Calculated properties

r2SCAN meta-GGA predicts that Ca2Au3Ga (Cm) has a volume per atom of 22 Å^3/atom.
HSE06 hybrid DFT gives tetragonal Tl2SCl4IBr (I4mm) a ρ of 4.809 g/cm³, a mean NN distance of 2.643 Å, a lattice parameter a of 7.247 Å, a c of 10.38 Å and a mean distance between the thallium site and the 12 closest atoms of 3.649 Å.
HSE06 hybrid DFT predicts that L12-ordered NiPt3 has an electronic DOS in a window of about ±0.2 eV centered on the Fermi energy of 0.744 states/eV per atom and a largest atomic spin magnetic moment of 1.328 μ_B.
SevenNet-0+D3(BJ) (machine-learned potential) predicts that HfPtS4 (P-3m1) (+2% biaxial strain in the (0001) plane) has a lowest optical phonon frequency at Γ (imaginary shown as negative) of 32.33 1/cm.
HSE06 hybrid DFT gives orthorhombic WRuAg2 (Ama2) an electronic DOS in a window of about ±0.2 eV centered on the Fermi energy of 0.325 states/eV per atom.
r2SCAN meta-GGA predicts that Al4GaNAs4 (I-4) has a ρ of 4.173 g/cm³, a mean NN distance of 2.190 Å, a lattice parameter a of 8.509 Å, a c of 5.401 Å and a mean first-shell distance at the Al site of 1.953 Å.
DFT (PBEsol) gives tetragonal Ba4H4At3I (I4mm) a formation enthalpy of -1.3 eV/atom.
DFT (PBEsol) predicts that monoclinic InAlS2 (C2/c) has an electron effective mass of 0.19 m_0.
HLE17 gives PbCd4SeTe4 (I4/mmm) an electronic DOS in a window of about ±0.2 eV centered on the Fermi energy of 0.305 states/eV per atom.
DFT-LDA predicts that tetragonal BaRh2Sb2 (I4/mmm) has a lowest optical phonon frequency at Γ (imaginary shown as negative) of 76.39 1/cm.
r2SCAN meta-GGA gives InB3P2Sb2 (P3m1) a volume per atom of 18 Å^3/atom.
HSEsol predicts that tetragonal BaAgGaGe2 (I-4m2) has an electronic DOS in a window of about ±0.2 eV centered on the Fermi energy of 0.244 states/eV per atom.
MACE-MPA-0 (machine-learned potential) gives monoclinic PbSn2ZnSe2S2 (Cm) a formation enthalpy of -0.5 eV/atom.
MS0 gives RbCu3SSe (P3m1) an electron effective mass of 0.44 m_0.
r2SCAN meta-GGA gives trigonal SrCaNI (P-3m1) ((0001)-plane biaxial strain: -1%) a static dielectric constant ε_0 of 14.
HSE06 hybrid DFT gives monoclinic Ta4P4Te3Se (C2) a calculated electronic band gap of 0.0 eV.
HSE06 hybrid DFT gives Ag3AlGa2Se6 (P31m) a calculated electronic band gap of 1.1 eV.
DFT (PBEsol) gives Ba2MgCu (R3m) (on the lattice of Ba2MgPd) an electronic DOS in a window of about ±0.2 eV centered on the Fermi energy of 0.874 states/eV per atom, an average v_F of 3.655 10⁵ m/s, a ħω_p (directional average) of 3.153 eV, a ħω_p,ab of 3.447 eV, a Drude ħω_p (c-axis component) of 2.459 eV and a ρ_0λ averaged over transport directions of 21.38 10⁻¹⁶ Ω m².
DFT (PBEsol) gives MgPbS2 (C2/m) a lattice parameter a of 17.25 Å, a length of lattice vector b of 3.870 Å, a c of 7.951 Å, a ρ of 5.678 g/cm³, a mean NN distance of 2.670 Å and a lattice angle β of the conventional cell of 102.3 deg.
r2SCAN meta-GGA predicts that monoclinic TaNb3N4O4 (Cm) has a lattice parameter a of 13.05 Å, a length of lattice vector b of 3.853 Å, a c of 6.761 Å, a ρ of 5.946 g/cm³, a mean NN distance of 1.937 Å and a lattice angle β of the conventional cell of 107.8 deg.
r2SCAN meta-GGA gives monoclinic In2GaAl2N5 (Cm) a static dielectric constant ε_0 of 10.
SevenNet-0 (machine-learned potential) gives orthorhombic InB4Sb5 (Imm2) a shear modulus (VRH average) of 27.71 GPa, a Young's modulus (Voigt–Reuss–Hill average) of 75.12 GPa, a ν_VRH of 0.356, an estimated Vickers hardness (empirical correlation) of 4.184 GPa, a longitudinal acoustic velocity (polycrystalline average) of 4.501 km s⁻¹ and a polycrystalline shear wave velocity of 2.130 km s⁻¹.
r2SCAN meta-GGA predicts that monoclinic Mg2CdZnSe4 (Cm) ((001)-plane biaxial strain: -1.6%) (remark: without LO-TO splitting) has a highest phonon wavenumber at q = 0 (without LO–TO splitting) of 308 1/cm.
rSCAN gives tetragonal WPt (P4/nmm) an electronic DOS in a window of about ±0.2 eV centered on the Fermi energy of 0.551 states/eV per atom and an average v_F of 5.356 10⁵ m/s.
r2SCAN meta-GGA gives HfMoS4 (C2/c) an electronic DOS in a window of about ±0.4 eV centered on the Fermi energy of 0.431 states/eV per atom.
HSE06 hybrid DFT gives hexagonal TaNiAs (P6_3/mmc) an elastic tensor component C33 of 264.1 GPa, an elastic tensor component C44 of 100.0 GPa, a ν_VRH of 0.332, a longitudinal acoustic velocity (polycrystalline average) of 5.164 km s⁻¹, a polycrystalline shear wave velocity of 2.589 km s⁻¹ and an elastic Debye temperature θ_D of 356.2 K.
r2SCAN+D3(BJ) predicts that LaH2Br (R-3m) (at 4.5 GPa) has a lowest optical phonon frequency at Γ (imaginary shown as negative) of 50.77 1/cm.
DFT (PBEsol) predicts that rhombohedral Cu3VS3Se (R3m) (+1.5% axial strain along [11-20] at fixed cross-section) (remark: without LO-TO splitting) has a highest phonon wavenumber at q = 0 (without LO–TO splitting) of 444 1/cm.
SevenNet-0 (machine-learned potential) gives monoclinic Au2ZnGeS3Te (Cm) (remark: doubtful: it relaxed to a cell whose proportions differ from the given one's by over 8%) a bulk modulus of 20 GPa.
DFT-LDA predicts that In2Ga2STe3 (P3m1) has a formation enthalpy of -0.4 eV/atom.
HSE06 hybrid DFT gives LuSb2O4Cl (P4/mmm) (+0.8% biaxial strain in the (100) plane) a calculated direct band gap of 2.487 eV.
r2SCAN+SOC predicts that LaYPt2 (Amm2) (+1.6% biaxial strain in the (001) plane, other dimensions held) has an electronic DOS in a window of about ±0.2 eV centered on the Fermi energy of 0.655 states/eV per atom, an average v_F of 4.540 10⁵ m/s, a strain energy of 7.695 meV/atom and a mean in-plane stress (negative in compression) of 3.143 GPa.